Relaxed structures from a DFT study of the reaction O-H* + SnI4 → O-SnI3* + HI (first ligand exchange) on hydroxylated monoclinic HfO2(-111), with 2.3 terminal OH and 2.3 bridging OH per nm²

They can include metastable forms, forms that only their symmetry keeps from distorting, and reference structures, such as a clean host or a free molecule. Many lattices were held, and may come from another functional. Learned potentials proposed many of the starting structures, and made any amorphous part.

A slab (12 H, 36 Hf, 4 I, 78 O and 1 Sn atoms), relaxed in r2SCAN+rVV10 with the first 45 atoms held:
131
Lattice="11.8704 0 0 -4.9449 11.0328 0 0 0 27.5" pbc="T T F"
H 5.751 0.775 6.004
H 0.148 4.439 6
H 6.411 8.122 6.001
O 6.536 0.742 6.556
O 0.933 4.409 6.553
O 7.196 8.091 6.554
H 7.313 2.317 6.789
H 1.708 5.995 6.787
H -3.897 9.674 6.787
O 7.827 3.063 7.194
O 2.221 6.74 7.193
O -3.384 10.418 7.194
O 10.59 0.437 7.717
O 4.985 4.115 7.717
O -0.62 7.793 7.717
O 4.18 0.523 7.891
O -1.425 4.201 7.891
O 4.84 7.878 7.891
O 1.743 1.992 8.309
Hf 9.5 2.307 8.263
O 8.008 5.67 8.308
Hf 3.895 5.984 8.263
O 2.403 9.348 8.307
Hf -1.71 9.662 8.263
Hf 6.26 0.164 8.485
O 8.253 0.694 8.528
Hf 3.756 2.563 8.468
Hf 0.655 3.841 8.484
O 2.648 4.372 8.528
Hf -1.849 6.241 8.467
Hf 6.92 7.519 8.484
O -2.957 8.05 8.527
Hf 4.416 9.918 8.467
Hf 0.508 0.409 8.787
Hf 6.774 4.087 8.787
Hf 1.168 7.764 8.787
O 5.817 2.116 9.188
O 0.213 5.793 9.187
O 6.478 9.47 9.187
O -0.556 2.245 9.378
O 5.71 5.923 9.378
O 0.104 9.6 9.378
O 8.502 3.201 9.728
O 2.897 6.879 9.728
O -2.708 10.556 9.728
O 3.7 2.772 10.429
O -1.905 6.452 10.438
O 4.369 10.127 10.44
O 6.615 0.145 10.785
O 1.001 3.835 10.778
O 7.281 7.52 10.796
O 0.209 0.29 10.944
O 6.47 3.976 10.935
O 0.861 7.659 10.94
Hf 5.495 1.98 11.288
Hf -0.121 5.662 11.305
Hf 6.148 9.337 11.296
Hf -0.269 2.283 11.538
Hf 5.997 5.963 11.535
O 4.221 0.416 11.585
O -1.386 4.087 11.605
O 4.882 7.773 11.595
Hf 0.387 9.639 11.561
O 9.629 1.669 11.678
O 4.023 5.369 11.678
O -1.595 9.041 11.694
Hf -2.688 10.867 11.744
Hf 8.51 3.479 11.751
Hf 2.901 7.177 11.75
Hf 8.361 0.11 11.995
Hf 2.751 3.807 11.971
Hf -2.831 7.452 12
O 1.764 1.812 12.333
O 8.03 5.464 12.342
O 2.425 9.157 12.348
O 7.232 1.937 12.498
O 1.627 5.636 12.495
O -3.971 9.305 12.549
O 4.544 3.007 12.827
O -1.072 6.662 12.871
O 5.216 10.326 12.878
O -0.282 2.549 13.567
O 5.999 6.265 13.563
O 0.376 9.929 13.587
O 8.796 3.493 13.899
O 3.201 7.203 13.907
O -2.388 10.926 13.897
O 2.419 3.688 14.058
O -3.195 7.32 14.108
O 3.095 11.018 14.088
Hf 1.465 1.712 14.49
Hf 7.732 5.332 14.476
Hf 2.118 9.046 14.494
Hf -3.578 9.312 14.685
O 5.589 1.408 14.762
Hf 7.587 1.919 14.807
Hf 4.487 3.235 14.786
O -0.021 5.078 14.771
Hf 1.97 5.62 14.796
Hf 5.158 10.574 14.849
Hf -1.131 6.883 14.883
O 6.299 8.761 14.907
O 0.273 0.09 14.985
Hf -1.268 3.466 15.041
O 6.501 3.767 14.962
Hf 4.993 7.145 15.033
O 0.89 7.458 14.954
Hf -0.604 10.861 15.096
O -1.599 8.96 15.328
O 9.67 1.565 15.405
O 4.059 5.265 15.391
O 3.254 1.722 15.516
O 9.492 5.281 15.531
O 3.923 9.005 15.547
O 0.422 2.72 16.082
O 6.657 6.3 16.098
O 1.119 10.059 16.066
H 0.936 3.465 16.498
H 7.24 6.935 16.546
H 1.62 10.788 16.517
O 7.314 1.349 16.74
O 1.707 5.024 16.724
O -3.814 8.68 16.816
H 7.14 8.977 16.99
H 8.093 1.315 17.303
H 2.485 4.995 17.289
I -1.024 7.068 18.084
I 3.735 0.192 18.336
Sn -2.898 9.11 18.656
I 6.488 10.61 18.779
I -3.168 8.276 21.227

A slab (12 H, 36 Hf, 4 I, 78 O and 1 Sn atoms), relaxed in r2SCAN+rVV10 with the first 45 atoms held:
131
Lattice="11.8704 0 0 -4.9449 11.0328 0 0 0 27.5" pbc="T T F"
H 5.751 0.775 6.004
H 0.148 4.439 6
H 6.411 8.122 6.001
O 6.536 0.742 6.556
O 0.933 4.409 6.553
O 7.196 8.091 6.554
H 7.313 2.317 6.789
H 1.708 5.995 6.787
H -3.897 9.674 6.787
O 7.827 3.063 7.194
O 2.221 6.74 7.193
O -3.384 10.418 7.194
O 10.59 0.437 7.717
O 4.985 4.115 7.717
O -0.62 7.793 7.717
O 4.18 0.523 7.891
O -1.425 4.201 7.891
O 4.84 7.878 7.891
O 1.743 1.992 8.309
Hf 9.5 2.307 8.263
O 8.008 5.67 8.308
Hf 3.895 5.984 8.263
O 2.403 9.348 8.307
Hf -1.71 9.662 8.263
Hf 6.26 0.164 8.485
O 8.253 0.694 8.528
Hf 3.756 2.563 8.468
Hf 0.655 3.841 8.484
O 2.648 4.372 8.528
Hf -1.849 6.241 8.467
Hf 6.92 7.519 8.484
O -2.957 8.05 8.527
Hf 4.416 9.918 8.467
Hf 0.508 0.409 8.787
Hf 6.774 4.087 8.787
Hf 1.168 7.764 8.787
O 5.817 2.116 9.188
O 0.213 5.793 9.187
O 6.478 9.47 9.187
O -0.556 2.245 9.378
O 5.71 5.923 9.378
O 0.104 9.6 9.378
O 8.502 3.201 9.728
O 2.897 6.879 9.728
O -2.708 10.556 9.728
O 3.707 2.768 10.425
O -1.912 6.459 10.442
O 4.362 10.122 10.44
O 6.606 0.134 10.789
O 1.003 3.831 10.768
O 7.291 7.517 10.808
O 6.491 3.995 10.947
O 0.862 7.662 10.939
O 0.201 0.279 10.951
Hf 5.497 1.972 11.287
Hf -0.122 5.658 11.288
Hf 6.152 9.335 11.305
Hf -0.271 2.277 11.522
Hf 6.006 5.976 11.539
O 4.224 0.412 11.609
O -1.386 4.082 11.591
O 4.878 7.774 11.589
Hf 0.37 9.635 11.584
O 9.621 1.67 11.67
O 4.032 5.378 11.682
Hf 2.899 7.187 11.744
O -1.602 9.029 11.661
Hf 8.513 3.487 11.756
Hf -2.699 10.844 11.756
Hf 2.759 3.81 11.943
Hf 8.356 0.113 11.988
Hf -2.819 7.464 12.041
O 1.774 1.808 12.309
O 8.058 5.493 12.4
O 2.384 9.165 12.371
O 7.226 1.935 12.487
O 1.636 5.638 12.477
O -3.983 9.283 12.574
O 4.552 3.016 12.814
O -1.056 6.634 12.853
O 5.174 10.306 12.877
O -0.29 2.526 13.538
O 6.033 6.309 13.567
O 0.254 9.826 13.657
O 8.789 3.466 13.89
O 3.209 7.203 13.897
O -2.361 10.884 13.866
O 2.428 3.687 14.02
O 3.062 11.017 14.092
O -2.994 7.444 14.237
Hf 1.472 1.703 14.444
Hf 7.725 5.33 14.51
Hf 2.084 9.038 14.496
O 0.004 4.99 14.69
O 0.219 0.122 14.843
O 5.588 1.457 14.767
Hf 7.579 1.923 14.813
Hf 4.484 3.257 14.77
Hf 2.019 5.598 14.756
Hf -3.664 9.37 14.803
O 6.505 3.792 14.938
Hf -1.042 6.666 14.878
O 0.891 7.407 14.926
O 6.255 8.78 14.9
Hf 5.111 10.568 14.852
Hf -1.28 3.374 15.035
Hf 4.99 7.155 15.036
Hf -0.626 10.962 15.144
O 9.661 1.544 15.402
O 4.063 5.27 15.368
O 3.238 1.761 15.492
O 9.513 5.184 15.536
O 3.885 8.994 15.559
O 0.445 2.704 16.028
O 1.093 10.057 16.048
O 6.65 6.295 16.082
O -2.021 9.724 16.066
H 0.956 3.446 16.458
H 7.223 6.943 16.557
H 1.577 10.702 16.607
O 7.334 1.429 16.747
O 1.707 4.975 16.66
O 7.893 8.464 16.871
H 7.038 8.78 17.213
H 8.096 1.417 17.334
H 2.428 4.971 17.296
I -0.77 7.198 17.834
Sn -2.564 9.469 18.113
I -0.034 0.132 18.251
I 4.24 0.465 18.565
I -3.16 8.523 20.623

A slab (12 H, 36 Hf, 4 I, 78 O and 1 Sn atoms), relaxed in r2SCAN+rVV10 with the first 45 atoms held:
131
Lattice="11.8704 0 0 -4.9449 11.0328 0 0 0 27.5" pbc="T T F"
H 5.751 0.775 6.004
H 0.148 4.439 6
H 6.411 8.122 6.001
O 6.536 0.742 6.556
O 0.933 4.409 6.553
O 7.196 8.091 6.554
H 7.313 2.317 6.789
H 1.708 5.995 6.787
H -3.897 9.674 6.787
O 7.827 3.063 7.194
O 2.221 6.74 7.193
O -3.384 10.418 7.194
O 10.59 0.437 7.717
O 4.985 4.115 7.717
O -0.62 7.793 7.717
O 4.18 0.523 7.891
O -1.425 4.201 7.891
O 4.84 7.878 7.891
O 1.743 1.992 8.309
Hf 9.5 2.307 8.263
O 8.008 5.67 8.308
Hf 3.895 5.984 8.263
O 2.403 9.348 8.307
Hf -1.71 9.662 8.263
Hf 6.26 0.164 8.485
O 8.253 0.694 8.528
Hf 3.756 2.563 8.468
Hf 0.655 3.841 8.484
O 2.648 4.372 8.528
Hf -1.849 6.241 8.467
Hf 6.92 7.519 8.484
O -2.957 8.05 8.527
Hf 4.416 9.918 8.467
Hf 0.508 0.409 8.787
Hf 6.774 4.087 8.787
Hf 1.168 7.764 8.787
O 5.817 2.116 9.188
O 0.213 5.793 9.187
O 6.478 9.47 9.187
O -0.556 2.245 9.378
O 5.71 5.923 9.378
O 0.104 9.6 9.378
O 8.502 3.201 9.728
O 2.897 6.879 9.728
O -2.708 10.556 9.728
O 3.702 2.753 10.43
O -1.907 6.455 10.436
O 4.361 10.132 10.441
O 6.615 0.147 10.797
O 1.006 3.821 10.772
O 7.275 7.521 10.8
O 0.209 0.292 10.944
O 6.478 3.981 10.94
O 0.859 7.658 10.938
Hf 5.506 1.974 11.289
Hf -0.12 5.656 11.291
Hf 6.129 9.351 11.32
Hf -0.268 2.276 11.534
Hf 5.996 5.969 11.535
O 4.226 0.414 11.619
O -1.386 4.089 11.587
O 4.874 7.769 11.596
Hf 0.387 9.64 11.564
O 9.631 1.683 11.687
Hf 8.512 3.494 11.749
O 4.02 5.364 11.663
Hf 2.897 7.175 11.743
O -1.594 9.032 11.671
Hf -2.688 10.847 11.749
Hf 8.383 0.11 12.02
Hf 2.758 3.8 11.955
Hf -2.84 7.462 11.994
O 1.779 1.783 12.347
O 8.039 5.49 12.351
O 2.402 9.159 12.352
O 7.241 1.944 12.508
O 1.622 5.623 12.482
O -3.975 9.308 12.541
O 4.558 3.019 12.818
O -1.066 6.654 12.859
O 5.19 10.322 12.895
O -0.256 2.593 13.546
O 6.007 6.258 13.566
O 0.296 9.857 13.618
O 8.79 3.547 13.891
O 3.198 7.163 13.871
O -2.362 10.844 13.946
O 2.428 3.686 14.036
O -3.129 7.376 14.129
O 3.069 11.01 14.113
Hf 1.459 1.703 14.479
Hf 7.73 5.355 14.484
Hf 2.107 9.029 14.475
O 5.588 1.417 14.742
Hf -3.662 9.329 14.721
Hf 7.6 1.94 14.797
Hf 4.49 3.253 14.771
O -0.008 5.072 14.756
Hf 1.994 5.603 14.756
O 6.27 8.759 14.831
O 0.24 0.112 14.903
Hf -1.089 6.829 14.852
O 0.9 7.435 14.931
Hf -1.273 3.461 15.021
O 6.506 3.785 14.971
Hf 4.981 7.155 15.027
Hf 5.109 10.577 14.959
Hf -0.573 10.913 15.113
O 9.658 1.615 15.307
O 4.062 5.26 15.383
O 3.251 1.739 15.491
O -2.365 5.305 15.545
O 3.881 8.929 15.49
O -1.642 8.945 15.707
O 0.418 2.708 16.061
O 6.657 6.343 16.098
O 1.133 10.053 16.053
H 0.946 3.44 16.481
H 1.648 10.775 16.504
H 7.155 6.993 16.616
O 7.338 1.348 16.709
O 1.757 4.964 16.693
O -3.865 8.91 16.839
H 2.567 4.929 17.213
H 8.115 1.209 17.268
H 7.217 9.276 17.331
Sn -2.084 8.825 17.856
I -0.354 6.744 17.978
I 5.369 10.593 17.961
I 3.913 0.257 18.289
I -3.412 8.409 20.207

A slab (12 H, 36 Hf, 4 I, 78 O and 1 Sn atoms), relaxed in r2SCAN+rVV10 with the first 45 atoms held:
131
Lattice="11.8704 0 0 -4.9449 11.0328 0 0 0 27.5" pbc="T T F"
H 5.751 0.775 6.004
H 0.148 4.439 6
H 6.411 8.122 6.001
O 6.536 0.742 6.556
O 0.933 4.409 6.553
O 7.196 8.091 6.554
H 7.313 2.317 6.789
H 1.708 5.995 6.787
H -3.897 9.674 6.787
O 7.827 3.063 7.194
O 2.221 6.74 7.193
O -3.384 10.418 7.194
O 10.59 0.437 7.717
O 4.985 4.115 7.717
O -0.62 7.793 7.717
O 4.18 0.523 7.891
O -1.425 4.201 7.891
O 4.84 7.878 7.891
O 1.743 1.992 8.309
Hf 9.5 2.307 8.263
O 8.008 5.67 8.308
Hf 3.895 5.984 8.263
O 2.403 9.348 8.307
Hf -1.71 9.662 8.263
Hf 6.26 0.164 8.485
O 8.253 0.694 8.528
Hf 3.756 2.563 8.468
Hf 0.655 3.841 8.484
O 2.648 4.372 8.528
Hf -1.849 6.241 8.467
Hf 6.92 7.519 8.484
O -2.957 8.05 8.527
Hf 4.416 9.918 8.467
Hf 0.508 0.409 8.787
Hf 6.774 4.087 8.787
Hf 1.168 7.764 8.787
O 5.817 2.116 9.188
O 0.213 5.793 9.187
O 6.478 9.47 9.187
O -0.556 2.245 9.378
O 5.71 5.923 9.378
O 0.104 9.6 9.378
O 8.502 3.201 9.728
O 2.897 6.879 9.728
O -2.708 10.556 9.728
O 3.699 2.754 10.431
O -1.905 6.449 10.436
O 4.359 10.127 10.437
O 6.61 0.147 10.789
O 1.006 3.823 10.778
O 7.275 7.51 10.791
O 0.207 0.294 10.939
O 6.477 3.98 10.938
O 0.865 7.659 10.94
Hf 5.498 1.974 11.289
Hf -0.118 5.658 11.294
Hf 6.144 9.342 11.303
Hf -0.269 2.275 11.534
Hf 5.997 5.963 11.535
O 4.226 0.412 11.627
O -1.383 4.09 11.602
O 4.88 7.772 11.603
Hf 0.387 9.638 11.569
O 9.625 1.684 11.676
O 4.018 5.366 11.662
Hf 2.901 7.179 11.745
O -1.588 9.032 11.674
Hf 8.511 3.494 11.751
Hf -2.692 10.84 11.754
Hf 8.367 0.118 11.995
Hf 2.758 3.801 11.961
Hf -2.841 7.465 11.994
O 1.775 1.782 12.35
O 8.039 5.482 12.356
O 2.412 9.163 12.357
O 7.235 1.945 12.506
O 1.629 5.63 12.489
O -3.974 9.303 12.512
O 4.558 3.022 12.821
O -1.055 6.665 12.856
O 5.195 10.354 12.861
O -0.273 2.56 13.555
O 5.992 6.229 13.563
O 0.323 9.863 13.62
O 8.791 3.518 13.901
O 3.203 7.19 13.89
O 2.424 3.679 14.041
O -2.375 10.841 13.955
O -3.136 7.362 14.106
O 3.085 11.019 14.098
Hf 1.463 1.689 14.48
Hf 7.725 5.361 14.493
Hf 2.115 9.036 14.492
O 5.589 1.408 14.742
O 6.238 8.756 14.725
Hf 7.591 1.936 14.804
Hf 4.492 3.243 14.776
O -0.005 5.065 14.753
Hf 1.995 5.604 14.764
Hf -1.089 6.843 14.847
Hf -3.668 9.297 14.77
O 0.232 0.105 14.921
O 0.912 7.435 14.947
Hf 5.126 10.565 14.858
Hf -1.27 3.463 15.019
O 6.508 3.782 14.987
Hf 4.99 7.152 15.025
Hf -0.587 10.888 15.118
O 9.655 1.594 15.39
O 4.06 5.256 15.384
O 3.254 1.732 15.497
O -2.36 5.303 15.533
O 3.907 8.977 15.546
O -1.572 8.927 15.634
O 0.416 2.703 16.069
O 6.673 6.393 16.082
O 1.138 10.058 16.067
H 0.946 3.443 16.476
H 7.172 7.143 16.495
H 1.637 10.786 16.521
O 7.283 1.373 16.732
O 1.751 4.961 16.698
O 7.948 8.709 16.709
H 2.563 4.913 17.212
H 8.019 1.343 17.35
Sn -2.282 8.716 17.772
I -0.451 6.73 18.024
I 5.648 11.028 18.075
I 3.731 0.144 18.286
H 6.338 9.723 18.808
I -3.715 8.313 20.124

A slab (12 H, 36 Hf, 4 I, 78 O and 1 Sn atoms), relaxed in r2SCAN+rVV10 with the first 45 atoms held:
131
Lattice="11.8704 0 0 -4.9449 11.0328 0 0 0 27.5" pbc="T T F"
H 5.751 0.775 6.004
H 0.148 4.439 6
H 6.411 8.122 6.001
O 6.536 0.742 6.556
O 0.933 4.409 6.553
O 7.196 8.091 6.554
H 7.313 2.317 6.789
H 1.708 5.995 6.787
H -3.897 9.674 6.787
O 7.827 3.063 7.194
O 2.221 6.74 7.193
O -3.384 10.418 7.194
O 10.59 0.437 7.717
O 4.985 4.115 7.717
O -0.62 7.793 7.717
O 4.18 0.523 7.891
O -1.425 4.201 7.891
O 4.84 7.878 7.891
O 1.743 1.992 8.309
Hf 9.5 2.307 8.263
O 8.008 5.67 8.308
Hf 3.895 5.984 8.263
O 2.403 9.348 8.307
Hf -1.71 9.662 8.263
Hf 6.26 0.164 8.485
O 8.253 0.694 8.528
Hf 3.756 2.563 8.468
Hf 0.655 3.841 8.484
O 2.648 4.372 8.528
Hf -1.849 6.241 8.467
Hf 6.92 7.519 8.484
O -2.957 8.05 8.527
Hf 4.416 9.918 8.467
Hf 0.508 0.409 8.787
Hf 6.774 4.087 8.787
Hf 1.168 7.764 8.787
O 5.817 2.115 9.188
O 0.213 5.793 9.187
O 6.478 9.47 9.187
O -0.555 2.245 9.378
O 5.71 5.923 9.378
O 0.105 9.6 9.378
O 8.502 3.201 9.728
O 2.897 6.879 9.728
O -2.708 10.556 9.728
O 3.703 2.77 10.432
O -1.903 6.453 10.434
O 4.365 10.132 10.44
O 6.618 0.144 10.791
O 1.008 3.831 10.776
O 7.272 7.526 10.793
O 0.207 0.292 10.945
O 6.47 3.98 10.941
O 0.864 7.654 10.937
Hf 5.497 1.979 11.291
Hf -0.113 5.656 11.29
Hf 6.139 9.343 11.306
Hf -0.266 2.28 11.536
Hf 0.391 9.635 11.543
O 4.224 0.413 11.601
O -1.385 4.092 11.593
Hf 5.992 5.973 11.556
O 4.875 7.769 11.587
O 9.633 1.674 11.692
Hf 8.511 3.491 11.743
O 4.025 5.364 11.693
O -1.597 9.041 11.674
Hf -2.695 10.856 11.748
Hf 2.905 7.172 11.757
Hf 8.372 0.105 12.007
Hf 2.755 3.799 11.977
Hf -2.85 7.473 11.983
O 1.776 1.801 12.337
O 8.029 5.485 12.325
O 2.42 9.146 12.358
O 7.241 1.944 12.498
O 1.629 5.628 12.498
O -3.982 9.307 12.549
O 4.546 3.005 12.83
O -1.063 6.681 12.844
O 5.196 10.301 12.888
O -0.255 2.585 13.549
O 6.013 6.312 13.593
O 0.355 9.876 13.575
O 8.796 3.543 13.885
O 3.205 7.187 13.929
O -2.388 10.886 13.904
O 2.432 3.663 14.071
O -3.178 7.351 14.09
O 3.073 11.015 14.095
Hf 1.473 1.704 14.487
Hf 7.75 5.358 14.456
Hf 2.117 9.035 14.5
O 5.585 1.388 14.709
O 0 5.084 14.736
Hf -3.624 9.319 14.742
Hf 7.585 1.938 14.779
Hf 4.491 3.21 14.794
Hf 1.99 5.606 14.8
Hf -1.109 6.884 14.809
O 0.243 0.116 14.865
Hf 5.134 10.586 14.891
Hf -1.26 3.486 15.01
O 6.506 3.768 14.959
O 0.897 7.45 15.006
O 6.3 8.764 14.988
Hf -0.596 10.84 15.039
Hf 4.982 7.15 15.118
O 9.648 1.614 15.334
O 4.068 5.229 15.385
O -1.594 8.92 15.425
O -2.334 5.323 15.529
O 3.896 9.004 15.514
O 3.261 1.665 15.563
O 6.744 6.303 16.045
O 0.411 2.715 16.068
O 1.069 10.076 16.09
H 0.928 3.456 16.491
H 1.585 10.829 16.49
O 7.279 1.361 16.703
O 1.713 4.999 16.721
H 6.776 5.865 16.904
O -3.632 9.217 16.959
H -2.73 8.876 17.108
H 8.023 1.295 17.31
H 2.496 4.946 17.278
I 10.555 -0.001 17.942
I 4.656 7.217 18.4
Sn 7.054 8.701 18.596
I 8.709 6.461 18.883
I -4.151 9.723 21.02

A slab (12 H, 36 Hf, 4 I, 78 O and 1 Sn atoms), relaxed in r2SCAN+rVV10 with the first 45 atoms held:
131
Lattice="11.8704 0 0 -4.9449 11.0328 0 0 0 27.5" pbc="T T F"
H 5.751 0.775 6.004
H 0.148 4.439 6
H 6.411 8.122 6.001
O 6.536 0.742 6.556
O 0.933 4.409 6.553
O 7.196 8.091 6.554
H 7.313 2.317 6.789
H 1.708 5.995 6.787
H -3.897 9.674 6.787
O 7.827 3.063 7.194
O 2.221 6.74 7.193
O -3.384 10.418 7.194
O 10.59 0.437 7.717
O 4.985 4.115 7.717
O -0.62 7.793 7.717
O 4.18 0.523 7.891
O -1.425 4.201 7.891
O 4.84 7.878 7.891
O 1.743 1.992 8.309
Hf 9.5 2.307 8.263
O 8.008 5.67 8.308
Hf 3.895 5.984 8.263
O 2.403 9.348 8.307
Hf -1.71 9.662 8.263
Hf 6.26 0.164 8.485
O 8.253 0.694 8.528
Hf 3.756 2.563 8.468
Hf 0.655 3.841 8.484
O 2.648 4.372 8.528
Hf -1.849 6.241 8.467
Hf 6.92 7.519 8.484
O -2.957 8.05 8.527
Hf 4.416 9.918 8.467
Hf 0.508 0.409 8.787
Hf 6.774 4.087 8.787
Hf 1.168 7.764 8.787
O 5.817 2.115 9.188
O 0.213 5.793 9.187
O 6.478 9.47 9.187
O -0.555 2.245 9.378
O 5.71 5.923 9.378
O 0.105 9.6 9.378
O 8.502 3.201 9.728
O 2.897 6.879 9.728
O -2.708 10.556 9.728
O 3.704 2.767 10.432
O -1.908 6.447 10.432
O 4.362 10.128 10.44
O 6.617 0.149 10.795
O 1.007 3.827 10.775
O 7.271 7.517 10.79
O 0.207 0.295 10.942
O 6.472 3.975 10.939
O 0.862 7.658 10.939
Hf 5.499 1.978 11.293
Hf -0.111 5.653 11.286
Hf 6.138 9.343 11.301
Hf -0.269 2.28 11.539
Hf 5.996 5.961 11.544
O 4.224 0.415 11.598
O -1.385 4.089 11.595
O 4.882 7.767 11.605
Hf 0.388 9.64 11.566
O 9.629 1.676 11.69
O 4.025 5.364 11.68
O -1.595 9.039 11.684
Hf -2.688 10.861 11.746
Hf 8.512 3.489 11.751
Hf 2.901 7.175 11.751
Hf 8.367 0.109 12.008
Hf 2.757 3.801 11.972
Hf -2.85 7.465 11.977
O 1.772 1.801 12.339
O 8.029 5.473 12.342
O 2.419 9.153 12.353
O 7.239 1.945 12.512
O 1.628 5.63 12.488
O -3.976 9.313 12.525
O 4.55 3.005 12.833
O -1.067 6.672 12.831
O 5.2 10.319 12.879
O -0.269 2.572 13.559
O 6.005 6.256 13.583
O 0.36 9.905 13.6
O 8.803 3.541 13.909
O 3.2 7.187 13.903
O -2.381 10.891 13.921
O 2.429 3.679 14.058
O -3.196 7.334 14.08
O 3.086 11.011 14.101
Hf 1.471 1.707 14.484
Hf 7.744 5.356 14.492
Hf 2.113 9.035 14.495
O -0.009 5.068 14.728
Hf -3.625 9.321 14.698
O 5.587 1.394 14.767
Hf 7.589 1.931 14.799
Hf 4.492 3.226 14.794
Hf 1.985 5.607 14.794
Hf -1.108 6.874 14.792
O 0.242 0.114 14.9
O 6.292 8.762 14.875
Hf 5.142 10.572 14.877
Hf -1.259 3.474 15.03
O 6.508 3.769 14.963
Hf 4.992 7.15 15.045
O 0.898 7.441 14.986
Hf -0.602 10.849 15.121
O 9.657 1.593 15.366
O 4.056 5.258 15.399
O -1.559 8.876 15.358
O 3.255 1.708 15.525
O 3.906 8.974 15.532
O -2.347 5.339 15.57
O 0.419 2.708 16.081
O 6.657 6.314 16.098
O 1.129 10.06 16.08
H 0.935 3.455 16.495
H 1.638 10.799 16.508
O 7.312 1.353 16.733
O 1.695 5.006 16.713
H -2.624 8.888 16.825
O -3.574 9.14 16.846
H 7.111 6.693 16.864
H 8.077 1.364 17.317
H 2.465 4.99 17.289
I 5.532 10.627 18.081
I -1.292 10.939 18.373
Sn -3.815 9.799 18.855
I 8.12 7.155 19.521
I -4.008 10.933 21.352

A slab (12 H, 36 Hf, 4 I, 78 O and 1 Sn atoms), relaxed in r2SCAN+rVV10 with the first 45 atoms held:
131
Lattice="11.8704 0 0 -4.9449 11.0328 0 0 0 27.5" pbc="T T F"
H 5.751 0.775 6.004
H 0.148 4.439 6
H 6.411 8.122 6.001
O 6.536 0.742 6.556
O 0.933 4.409 6.553
O 7.196 8.091 6.554
H 7.313 2.317 6.789
H 1.708 5.995 6.787
H -3.897 9.674 6.787
O 7.827 3.063 7.194
O 2.221 6.74 7.193
O -3.384 10.418 7.194
O 10.59 0.437 7.717
O 4.985 4.115 7.717
O -0.62 7.793 7.717
O 4.18 0.523 7.891
O -1.425 4.201 7.891
O 4.84 7.878 7.891
O 1.743 1.992 8.309
Hf 9.5 2.307 8.263
O 8.008 5.67 8.308
Hf 3.895 5.984 8.263
O 2.403 9.348 8.307
Hf -1.71 9.662 8.263
Hf 6.26 0.164 8.485
O 8.253 0.694 8.528
Hf 3.756 2.563 8.468
Hf 0.655 3.841 8.484
O 2.648 4.372 8.528
Hf -1.849 6.241 8.467
Hf 6.92 7.519 8.484
O -2.957 8.05 8.527
Hf 4.416 9.918 8.467
Hf 0.508 0.409 8.787
Hf 6.774 4.087 8.787
Hf 1.168 7.764 8.787
O 5.817 2.115 9.188
O 0.213 5.793 9.187
O 6.478 9.47 9.187
O -0.555 2.245 9.378
O 5.71 5.923 9.378
O 0.105 9.6 9.378
O 8.502 3.201 9.728
O 2.897 6.879 9.728
O -2.708 10.556 9.728
O 3.704 2.771 10.431
O -1.901 6.459 10.433
O 4.364 10.137 10.44
O 6.621 0.144 10.793
O 1.009 3.831 10.775
O 7.273 7.528 10.793
O 0.206 0.293 10.945
O 6.47 3.98 10.943
O 0.864 7.655 10.937
Hf 5.501 1.977 11.289
Hf -0.114 5.657 11.29
Hf 6.138 9.344 11.305
Hf -0.268 2.282 11.536
Hf 0.392 9.636 11.543
O 4.226 0.412 11.596
O -1.388 4.093 11.582
Hf 5.995 5.975 11.56
O 4.875 7.767 11.581
O 9.632 1.675 11.701
Hf 8.51 3.492 11.744
O 4.029 5.359 11.699
O -1.593 9.043 11.679
Hf -2.695 10.858 11.747
Hf 2.908 7.168 11.755
Hf 8.37 0.107 12.015
Hf 2.754 3.796 11.974
Hf -2.848 7.477 11.983
O 1.778 1.8 12.334
O 8.03 5.49 12.322
O 2.421 9.144 12.357
O 7.238 1.945 12.504
O 1.63 5.627 12.496
O -3.982 9.312 12.548
O 4.54 2.982 12.831
O -1.063 6.679 12.844
O 5.187 10.292 12.886
O -0.237 2.614 13.543
O 6.017 6.323 13.597
O 0.366 9.894 13.58
O 8.803 3.556 13.885
O 3.212 7.183 13.926
O -2.377 10.891 13.903
O 2.435 3.667 14.068
O -3.169 7.361 14.09
O 3.059 11.013 14.113
Hf 1.473 1.71 14.485
Hf 7.755 5.364 14.455
Hf 2.131 9.025 14.489
O 0.002 5.09 14.74
Hf -3.62 9.326 14.745
O 0.245 0.121 14.849
O 5.598 1.395 14.789
Hf 7.608 1.954 14.79
Hf 4.491 3.216 14.787
Hf 1.993 5.607 14.798
Hf -1.107 6.887 14.811
O 6.5 3.775 14.916
Hf 5.138 10.586 14.886
Hf -1.255 3.489 15.013
O 0.899 7.454 14.997
O 6.308 8.768 15
Hf -0.597 10.841 15.04
Hf 4.991 7.149 15.132
O 9.682 1.596 15.257
O 4.069 5.227 15.387
O -1.588 8.928 15.434
O -2.331 5.33 15.533
O 3.897 8.994 15.511
O 3.259 1.668 15.564
O 6.756 6.299 16.036
O 0.414 2.715 16.07
O 1.078 10.054 16.109
H 0.931 3.454 16.494
H 1.64 10.724 16.543
O 1.715 5.005 16.72
O 7.497 1.634 16.773
H 6.919 6.014 16.945
O -3.635 9.316 16.96
H -2.747 8.952 17.133
H 6.756 1.891 17.328
H 2.497 4.965 17.279
I 10.406 0.028 17.934
I 4.669 7.228 18.39
Sn 7.012 8.84 18.588
I 8.701 6.603 18.883
I -4.171 9.869 21.007
